Computed values

At the HSE06 hybrid DFT level, BaRhCoSn2 (P4/nmm) shows a mean density of states in a window of roughly ±0.4 eV centred on E$_F$ of 0.569 states/eV per atom.